DFT results

monoclinic Pb₃SnS₄ (P2₁/m, No. 11), neutral lead vacancy (site 3 of 3), 32-atom host supercell by DFT (PBEsol) (remark: doubtful) => total magnetic moment per cell 0.204 μB, maximum local spin moment 0.039 μB
tetragonal FeSi₂ (iron disilicide) (P4/mmm, No. 123), osmium substitutional on iron, 1/8 substitution by PBEsol+DMFT => max. long-lived d moment (PM state) 0.250 μB, instantaneous d-shell moment (maximum over sites) 1.579 μB
MgCu3Ga2 (P63/mmc), Cd substituting for Mg, 1 in 6 by r2SCAN+SOC => density of states within about 0.4 eV of the Fermi energy 0.278 states/eV per atom
wolframite-type magnesium molybdate(1 1 0) surface, 7.2 Å thick film by hybrid DFT (HSE06) => surface energy 0.61 J/m^2
rhombohedral InGa₂BAs₄(11-20) surface (R3m, No. 160), 5.9 Å thick film by HSE03 => electron affinity χ 4.33 eV
Sr2H3B5O11 (C2), N substituting for O (site 6 of 6), 1 in 22 by DFT (r2SCAN) => substitution energy 5.10 eV
Pt₂S₃Se, 2D form by r2SCAN+D3(BJ) (remark: doubtful) => ionization potential (IP) 6.60 eV
monoclinic LaNi₆Cu₆ (C2/m, No. 12) by hybrid DFT (HSE06) => density of states within about 0.4 eV of the Fermi energy 0.389 states/eV per atom
tetragonal CdZnSi₂As₄ (I-4, No. 82) by DFT-LDA => formation energy from the elements -0.12 eV/atom
L12 VRh₃(3 1 1) surface, 6.8 Å thick film by DFT (PBEsol) => surface energy 3.05 J/m^2
tetragonal Sc₂Zr₂BiAs (I4mm, No. 107), neutral zirconium antisite on the bismuth site, 30-atom host supercell by DFT (r2SCAN) => average outward displacement of the defect's nearest neighbors -0.045 Å, maximum host-atom displacement 0.102 Å
ilmenite-type magnesium metagermanate, titanium substitutional on germanium, 1/8 substitution by MACE-MPA-0 (machine-learned potential) => substitution energy -3.89 eV
1T-calcium iodide, 2D form, 2L by HSE06+D3 => calculated minimum direct band gap 5.469 eV
PtTeSe4, sheet by DFT (r2SCAN) => electron affinity χ 4.56 eV
tetragonal SrRh₂SiGe(1 1 0) surface (P4/nmm, No. 129), 4.2 Å thick film by r2SCAN+SOC => work function 3.56 eV
trigonal Ca₃RuFe₂O₉ (P-3m1, No. 164) by DFT (PBEsol) => mean atomic volume 10.8 A^3/atom
trigonal LaScPd₂Ga₂(10-10) surface (P-3m1, No. 164), 15.4 Å thick film by DFT (r2SCAN) => density of states within about 0.2 eV of the Fermi energy 0.736 states/eV per atom
tetragonal TaZnAl₂ (P4/mmm, No. 123), tin substitutional on tantalum, 1/8 substitution by PET-OMat-S (machine-learned potential) => substitution energy 2.00 eV
hexagonal NiCl₂ (nickel chloride) (P6₃mc, No. 186), 2D form, 3L by rVV10 => cleavage energy 0.31 J/m^2
NpH2 (Fm-3m) by vdW-DF2 (remark: not the ground state) => calculated VBM–CBM gap 0.00 eV
Zr2Pd3NiAl2 (P3m1) by DFT (r2SCAN) => a-axis length 4.232 Å, unit-cell parameter c 8.490 Å
CaMgIn (I4/mmm), neutral H interstitial, 30-atom cell by r2SCAN+rVV10 => density of states within about 0.4 eV of the Fermi energy 0.582 states/eV per atom
orthorhombic Ba₂Si (dibarium silicide) (Pnma, No. 62), (0 0 1) facet, 19.9 Å thick film by DFT (PBEsol) => surface energy 0.48 J/m^2
monoclinic HfTaS₂Se₂ (Cm, No. 8), 2D form, 2L by r2SCAN+rVV10 => density of states within about 0.2 eV of the Fermi energy 0.370 states/eV per atom